W2NbZrGe2 [#99] | r2SCAN+SOC | average volume per atom: 17.1 Å^3/atom